Zn₂Ti₃O₈ (P1̄, No. 2); PBE0; theoretical E_g (direct): 5.53 eV; density: 4.83 g/cc; ΔE vs. competing phases: 53 meV atom⁻¹ [lab value: ZnTi1.5O4 (alloy, spinel, Fd-3m): density = 4.52 g/cm³ (X-ray density)]
W3Si2O13 (P-1); r2SCAN+U; theoretical E_g (direct): 2.68 eV